First-principles data

At the rev-vdW-DF2 level, an ordered monolayer of the phosphonic acid C12H27O3P (R-PO(OH)2 → RPO3H* + H*, R = dodecyl, H* on a surface anion) on unmodified ZrO2(001) in the monoclinic phase (remark: not checked against measurements; the surface may rebuild to a lower form; a small difference, which magnifies errors; at one density or more, includes a rearrangement of the surface; at one density or more, protons moved, so the layer isn't quite the equation's product) shows a ΔE_rxn per additional molecule for a coverage change from 2.48 to 3.73 nm⁻² (exothermic if negative) of -3.6 eV.

According to r2SCAN+rVV10 on rev-vdW-DF2 geometries, an ordered monolayer of the thiol C6H6S (R-SH → RS* + H*, R = phenyl, H* on a surface anion) on bare tetragonal SrTiO3(001), SrO-ended (remark: not checked against measurements; a small difference, which magnifies errors) has a ΔE_rxn per additional molecule for a coverage change from 2.20 to 3.30 nm⁻² (exothermic if negative) of -1.0 eV.

According to optB88-vdW on rev-vdW-DF2 geometries, an ordered monolayer of the amine C4H11N (R-NH2 → RNH2*, R = butyl) on bare Al(111) (remark: not checked against measurements; a thicker slab binds a little more weakly; a small difference, which magnifies errors) has a ΔE_rxn per additional molecule for a coverage change from 3.63 to 4.15 nm⁻² (exothermic if negative) of -0.3 eV and a ΔE_rxn per additional molecule for a coverage change from 4.15 to 4.84 nm⁻² (exothermic if negative) of -1.1 eV.

According to BEEF-vdW on rev-vdW-DF2 geometries, an ordered monolayer of the alkyne C10H18 (R-C≡CH → RCC* + ½ H2, R = octyl) on clean RuAl(110) surface (remark: not checked against measurements; r2SCAN+rVV10's magnetism here may be an artefact; a small difference, which magnifies errors) has a ΔE_rxn per additional molecule for a coverage change from 3.19 to 3.99 nm⁻² (exothermic if negative) of -3.3 eV and a ΔE_rxn per additional molecule for a coverage change from 3.99 to 5.32 nm⁻² (exothermic if negative) of -1.9 eV.

At the rev-vdW-DF2 level, an ordered monolayer of the thiol C7H8S (R-SH → RS* + ½ H2, R = benzyl) on bare Pt(111) substrate (remark: not checked against measurements; a small difference, which magnifies errors) shows a ΔE_rxn per additional molecule for a coverage change from 3.75 to 4.28 nm⁻² (exothermic if negative) of -1.5 eV and a ΔE_rxn per additional molecule for a coverage change from 4.28 to 5.00 nm⁻² (exothermic if negative) of -1.4 eV.

According to rev-vdW-DF2, an ordered monolayer of the phosphonic acid C10H6F17O3P (R-PO(OH)2 → RPO3* + H2, R = 1H,1H,2H,2H-perfluorodecyl) on bare Rh(111) (remark: not checked against measurements; a small difference, which magnifies errors) has a ΔE_rxn per additional molecule for a coverage change from 2.30 to 2.68 nm⁻² (exothermic if negative) of -2.0 eV and a ΔE_rxn per additional molecule for a coverage change from 2.68 to 3.22 nm⁻² (exothermic if negative) of -1.7 eV.

According to BEEF-vdW on rev-vdW-DF2 geometries, an ordered monolayer of the phosphonic acid C12H27O3P (R-PO(OH)2 → RPO3H* + ½ H2, R = dodecyl) on bare Ta(110) (remark: not checked against measurements; a small difference, which magnifies errors) has a ΔE_rxn per additional molecule for a coverage change from 3.72 to 4.35 nm⁻² (exothermic if negative) of -3.8 eV and a ΔE_rxn per additional molecule for a coverage change from 4.35 to 5.21 nm⁻² (exothermic if negative) of -1.3 eV.

According to BEEF-vdW on rev-vdW-DF2 geometries, an ordered monolayer of the carboxylic acid C13H26O2 (R-COOH → RCOO* + H*, R = dodecyl, H* on a surface anion) on bare GaN(10-10) (remark: not checked against measurements; a small difference, which magnifies errors) has a ΔE_rxn per additional molecule for a coverage change from 2.43 to 3.04 nm⁻² (exothermic if negative) of -4.3 eV and a ΔE_rxn per additional molecule for a coverage change from 3.04 to 4.06 nm⁻² (exothermic if negative) of -2.5 eV.

According to BEEF-vdW on rev-vdW-DF2 geometries, an ordered monolayer of the alkene C12H7F17 (Si-H* + R-CH=CH2 → Si-CH2CH2R*, R = 1H,1H,2H,2H-perfluorodecyl) on H/Si(110) (1 ML, on-top sites) (remark: not checked against measurements; a small difference, which magnifies errors) has a ΔE_rxn per additional molecule for a coverage change from 2.39 to 3.19 nm⁻² (exothermic if negative) of -2.1 eV.

At the rev-vdW-DF2 level, an ordered monolayer of the thiol C12H10S (R-SH → RS* + ½ H2, R = biphenyl-4-yl) on clean NiAl(110) surface (remark: not checked against measurements; a small difference, which magnifies errors) shows a ΔE_rxn per additional molecule for a coverage change from 3.46 to 4.33 nm⁻² (exothermic if negative) of -2.2 eV.

At the r2SCAN+rVV10 on rev-vdW-DF2 geometries level, an ordered monolayer of the silanetriol C11H27NO3Si (O-H* + R-Si(OH)3 → O-Si(OH)2R* + H2O, R = 11-aminoundecyl) on 4H-SiC (0001) bearing a single OH on each uppermost Si atom (remark: not checked against measurements; on the hexagonally stacked one of this polytype's two terraces; the silanes aren't cross-linked; a small difference, which magnifies errors) shows a ΔE_rxn per additional molecule for a coverage change from 3.49 to 4.07 nm⁻² (exothermic if negative) of -1.8 eV and a ΔE_rxn per additional molecule for a coverage change from 4.07 to 4.88 nm⁻² (exothermic if negative) of 1.8 eV.

At the BEEF-vdW on rev-vdW-DF2 geometries level, an ordered monolayer of the phosphonic acid C11H25O4P (R-PO(OH)2 → RPO3H* + H*, R = 11-hydroxyundecyl, H* on a surface anion) on wurtzite ZnO, clean (10-10) surface (remark: not checked against measurements; a small difference, which magnifies errors; at one density or more, a proton has passed between the heads, so the equation gives their average form) shows a ΔE_rxn per additional molecule for a coverage change from 2.98 to 3.98 nm⁻² (exothermic if negative) of -2.0 eV.

At the rev-vdW-DF2 level, an ordered monolayer of the thiol C10H5F17S (R-SH → RS* + H*, R = 1H,1H,2H,2H-perfluorodecyl, H* on a surface anion) on uncovered (110) surface of TiO2 with the rutile structure (remark: not checked against measurements; sensitive to the slab's thickness; a small difference, which magnifies errors) shows a ΔE_rxn per additional molecule for a coverage change from 2.09 to 2.61 nm⁻² (exothermic if negative) of -1.1 eV.

At the optB88-vdW on rev-vdW-DF2 geometries level, an ordered monolayer of the carboxylic acid C8H8O2 (R-COOH → RCOO* + ½ H2, R = benzyl) on bare Cu(111) (remark: not checked against measurements; a small difference, which magnifies errors) shows a ΔE_rxn per additional molecule for a coverage change from 3.64 to 4.55 nm⁻² (exothermic if negative) of -1.6 eV and a ΔE_rxn per additional molecule for a coverage change from 4.55 to 5.21 nm⁻² (exothermic if negative) of 1.6 eV.